Simulation summary

| formula | symmetry | system | functional | remark | result |
|---|---|---|---|---|---|
| Cs2Cd2SPo2 | C2/m | +3% uniaxial strain along [001], other dimensions held | HSE06 | - | calculated minimum direct band gap 1.676 eV; strain-induced change in total energy 2.009 meV atom⁻¹; σ$_{uniaxial}$ (tensile > 0) 0.543 GPa |
| tetragonal Ga1 Pt4 Sn1 | P4/mmm, #123 | - | r2SCAN | - | ħω_p (directional average) 7.621 eV; in-plane Drude plasma frequency 7.488 eV; c-axis Drude plasma frequency 7.879 eV; direction-averaged ρλ 9.550 10⁻¹⁶ Ω m²; basal-plane resistivity scaling figure of merit (ρ$_{0λ}$) 9.706 10⁻¹⁶ Ω m²; c-axis resistivity–mean free path product 9.252 10⁻¹⁶ Ω m² |
| CsAuS | Cmcm | - | r2SCAN | - | calculated electronic band gap 2.2 eV |
| chalcopyrite cadmium germanium diphosphide | I-42d, #122 | biaxially strained by -1% in the (001) plane | PET-OMat-S (machine-learned potential) | - | strain-induced change in total energy 1.289 meV atom⁻¹; average of the two in-plane principal stresses (tension taken as positive) -0.923 GPa |
| 1T-HfS2 | P-3m1 | - | r2SCAN+D3(BJ) | - | lowest Γ-point phonon frequency excluding acoustic modes (imaginary reported as negative) 157.9 cm-1; average lattice thermal conductivity at 300 K 14.07 W/m·K; lattice thermal conductivity perpendicular to the c axis at 300 K 19.75 W/m·K; lattice thermal conductivity (κ$_{xx}$ + κ$_{yy}$ + κ$_{zz}$)/3 at 300 K with one isotope per element 14.18 W/m·K |
| rhombohedral Ca1 F6 Re1 | R-3, #148 | - | r2SCAN | - | total magnetic moment per atom 0.4 μ_B/atom |
| orthorhombic nickel monoaluminide | Pmmn, #59 | - | PBEsol+DMFT | - | largest persistent d-electron local moment in the paramagnet 0.058 μB; largest instantaneous d-shell moment m$_{inst}$ 0.958 μB; quasiparticle mass renormalization 1.224 |
| tetragonal Cd2 Hg1 S4 Zn1 | P-4m2, #115 | - | r2SCAN | - | average volume per atom 24 Å³/atom |
| SnPbGe3Si3 | Pm | -2% biaxial strain in the (001) plane | PET-OMAD-S (machine-learned potential) | - | strain-induced change in total energy 7.087 meV atom⁻¹; average of the two in-plane principal stresses (tension taken as positive) -2.286 GPa |
| GaVO4 | I-4 | - | r2SCAN | without LO-TO splitting | highest optical phonon frequency at Γ 990 cm-1 |
| Co4AlInGaGe | Pmm2 | - | r2SCAN | - | calculated electronic band gap 0.0 eV |
| MnPt5 | Cmmm | - | PBEsol | without LO-TO splitting | highest optical phonon frequency at Γ 219 cm-1 |